tetragonal PdCoFe₄ (space group P4/mmm) / PBEsol+DMFT / highest long-lived on-site d-electron moment in the paramagnetic (PM) phase: 2.306 μB / largest instantaneous d-electron local moment: 2.630 μB
orthorhombic V₂Cu₃Pd₃ (space group Fmmm) / PBEsol+DMFT / highest long-lived on-site d-electron moment in the paramagnetic (PM) phase: 2.728 μB / largest instantaneous d-electron local moment: 3.039 μB
hexagonal Cu₂GaFeO₄ (space group P6̄m2) / PBEsol+DMFT / highest long-lived on-site d-electron moment in the paramagnetic (PM) phase: 4.732 μB / largest instantaneous d-electron local moment: 4.757 μB
cubic Mn₄Co₈ZnIn₃ (space group Pm3̄m), (110) biaxial strain, ε = -1% / PBEsol+DMFT / highest long-lived on-site d-electron moment in the paramagnetic (PM) phase: 3.510 μB / largest instantaneous d-electron local moment: 3.666 μB
CoAl4Cu3 (space group P3m1) / PBEsol+DMFT / highest long-lived on-site d-electron moment in the paramagnetic (PM) phase: 0.353 μB / largest instantaneous d-electron local moment: 1.387 μB / quasiparticle mass enhancement factor m*/m_b: 1.446
hexagonal Mo₂GaSi (space group P6₃/mmc) / PBEsol+DMFT / highest long-lived on-site d-electron moment in the paramagnetic (PM) phase: 0.115 μB / largest instantaneous d-electron local moment: 1.727 μB / quasiparticle mass enhancement factor m*/m_b: 1.135
orthorhombic CoPtSi₂ (space group Pmc2₁) / PBEsol+DMFT / highest long-lived on-site d-electron moment in the paramagnetic (PM) phase: 0.068 μB / largest instantaneous d-electron local moment: 1.314 μB / quasiparticle mass enhancement factor m*/m_b: 1.159
monoclinic Co₃NiAl₂ (space group Cm), (100) biaxial strain, ε = -0.8% / PBEsol+DMFT / highest long-lived on-site d-electron moment in the paramagnetic (PM) phase: 0.563 μB / largest instantaneous d-electron local moment: 1.515 μB / quasiparticle mass enhancement factor m*/m_b: 1.808
trigonal NaLiNb₂Te₄ (space group P3̄m1), at the lattice parameters of NaLiNb₂Se₄ / PBEsol+DMFT / highest long-lived on-site d-electron moment in the paramagnetic (PM) phase: 0.022 μB / largest instantaneous d-electron local moment: 1.734 μB
TaMoN (space group P4/nmm), at 3 GPa / PBEsol+DMFT / highest long-lived on-site d-electron moment in the paramagnetic (PM) phase: 0.036 μB / largest instantaneous d-electron local moment: 1.708 μB / quasiparticle mass enhancement factor m*/m_b: 1.050
tetragonal ZrNi₂Si₂ (space group I4/mmm) / PBEsol+DMFT / highest long-lived on-site d-electron moment in the paramagnetic (PM) phase: 0.060 μB / largest instantaneous d-electron local moment: 0.966 μB / quasiparticle mass enhancement factor m*/m_b: 1.145
Co3NP (space group Cmcm) / PBEsol+DMFT / highest long-lived on-site d-electron moment in the paramagnetic (PM) phase: 0.094 μB / largest instantaneous d-electron local moment: 1.458 μB / quasiparticle mass enhancement factor m*/m_b: 1.348
trigonal VMo₃Se₆Te₂ (space group P3m1) / PBEsol+DMFT / highest long-lived on-site d-electron moment in the paramagnetic (PM) phase: 0.686 μB / largest instantaneous d-electron local moment: 1.953 μB / quasiparticle mass enhancement factor m*/m_b: 1.616
orthorhombic BaCoO₂ (space group Cmme), (010) biaxial strain, ε = -0.75% / PBEsol+DMFT / highest long-lived on-site d-electron moment in the paramagnetic (PM) phase: 2.861 μB / largest instantaneous d-electron local moment: 2.890 μB
trigonal TaNbS₄ (space group P3̄m1) / PBEsol+DMFT / highest long-lived on-site d-electron moment in the paramagnetic (PM) phase: 0.243 μB / largest instantaneous d-electron local moment: 1.690 μB / quasiparticle mass enhancement factor m*/m_b: 1.090
YFeCd5 (space group P4/mmm), +1.6% biaxial strain in the (110) plane / PBEsol+DMFT (remark: not the ground state) / highest long-lived on-site d-electron moment in the paramagnetic (PM) phase: 2.191 μB / largest instantaneous d-electron local moment: 2.408 μB
Mo3MnSe8 (space group R-3m) / PBEsol+DMFT / highest long-lived on-site d-electron moment in the paramagnetic (PM) phase: 3.057 μB / largest instantaneous d-electron local moment: 3.339 μB
La2Cu2Se5 (space group P42/m) / PBEsol+DMFT / highest long-lived on-site d-electron moment in the paramagnetic (PM) phase: 0.011 μB / largest instantaneous d-electron local moment: 0.301 μB / quasiparticle mass enhancement factor m*/m_b: 1.001
tetragonal WCo₃ (space group P4/mmm) / PBEsol+DMFT / highest long-lived on-site d-electron moment in the paramagnetic (PM) phase: 0.931 μB / largest instantaneous d-electron local moment: 1.646 μB / quasiparticle mass enhancement factor m*/m_b: 2.431
MnN (space group I4/mmm), +1% biaxial strain in the (001) plane / PBEsol+DMFT / highest long-lived on-site d-electron moment in the paramagnetic (PM) phase: 3.425 μB / largest instantaneous d-electron local moment: 3.651 μB
monoclinic MnCo₂Pd₈ (space group C2/m) / PBEsol+DMFT / highest long-lived on-site d-electron moment in the paramagnetic (PM) phase: 4.092 μB / largest instantaneous d-electron local moment: 4.171 μB
Hf4Mn (space group Ibam), +1% biaxial strain in the (001) plane, other dimensions held / PBEsol+DMFT / highest long-lived on-site d-electron moment in the paramagnetic (PM) phase: 0.619 μB / largest instantaneous d-electron local moment: 2.059 μB / quasiparticle mass enhancement factor m*/m_b: 1.233
tetragonal MgNiO₂ (space group P4/mmm) / PBEsol+DMFT / highest long-lived on-site d-electron moment in the paramagnetic (PM) phase: 1.879 μB / largest instantaneous d-electron local moment: 1.909 μB
hexagonal Nb₃VSe₈ (space group P6̄m2) / PBEsol+DMFT / highest long-lived on-site d-electron moment in the paramagnetic (PM) phase: 0.683 μB / largest instantaneous d-electron local moment: 1.908 μB / quasiparticle mass enhancement factor m*/m_b: 1.351
cubic TiTaFeRh (space group F4̄3m) / PBEsol+DMFT / highest long-lived on-site d-electron moment in the paramagnetic (PM) phase: 0.957 μB / largest instantaneous d-electron local moment: 1.929 μB / quasiparticle mass enhancement factor m*/m_b: 1.839
trigonal IrCoCu₂Al₆ (space group P3m1), +2.25% shear deformation between [0001] and [11̄00] / PBEsol+DMFT / highest long-lived on-site d-electron moment in the paramagnetic (PM) phase: 0.079 μB / largest instantaneous d-electron local moment: 1.303 μB / quasiparticle mass enhancement factor m*/m_b: 1.087
hexagonal NbS (space group P6̄m2), (0001) biaxial strain, ε_∥ = +2.25%, ε_⊥ = 0 / PBEsol+DMFT / highest long-lived on-site d-electron moment in the paramagnetic (PM) phase: 0.127 μB / largest instantaneous d-electron local moment: 1.727 μB / quasiparticle mass enhancement factor m*/m_b: 1.133
tetragonal CaFePtSi₂ (space group I4̄m2) / PBEsol+DMFT / highest long-lived on-site d-electron moment in the paramagnetic (PM) phase: 0.333 μB / largest instantaneous d-electron local moment: 1.735 μB / quasiparticle mass enhancement factor m*/m_b: 1.317
triclinic FeRh₂Se₄ (space group P1̄) / PBEsol+DMFT / highest long-lived on-site d-electron moment in the paramagnetic (PM) phase: 1.339 μB / largest instantaneous d-electron local moment: 2.028 μB / quasiparticle mass enhancement factor m*/m_b: 2.601
orthorhombic Cu₃NiAl₆ (space group Amm2) / PBEsol+DMFT / highest long-lived on-site d-electron moment in the paramagnetic (PM) phase: 0.036 μB / largest instantaneous d-electron local moment: 0.943 μB / quasiparticle mass enhancement factor m*/m_b: 1.034
VPd3 (space group Pm-3m), +1.5% uniaxial strain along [001] / PBEsol+DMFT / highest long-lived on-site d-electron moment in the paramagnetic (PM) phase: 1.708 μB / largest instantaneous d-electron local moment: 2.426 μB / quasiparticle mass enhancement factor m*/m_b: 2.587
cubic CrAl (space group Fd3̄m), (110) biaxial strain, ε_∥ = +3%, ε_⊥ = 0 / PBEsol+DMFT / highest long-lived on-site d-electron moment in the paramagnetic (PM) phase: 0.222 μB / largest instantaneous d-electron local moment: 2.049 μB / quasiparticle mass enhancement factor m*/m_b: 1.353